{"compound": "Pd2Ni3GeSi3", "space_group": "Amm2", "method": "DFT-PBEsol", "volume per atom [Å³ per atom]": 12.8}
{"compound": "InBiTe", "space_group": "Pnma", "method": "DFT (r2SCAN)", "E_form [eV atom⁻¹]": -0.32}
{"compound": "tin ditelluride", "space_group": "#166", "method": "rev-vdW-DF2", "density of states within about 0.2 eV of the Fermi energy [states/eV per atom]": 0.619}
{"compound": "K3Ta2BiO9", "space_group": "#164", "system": "W(Ta), 1 in 4", "method": "DFT-PBEsol", "remark": "doubtful: the moment doesn't fit the electron count, so bands are partly filled on this k-mesh", "total spin moment ms of the cell [μ_B]": 0.875, "maximum spin magnetic moment on a single atom [μ_B]": 0.102}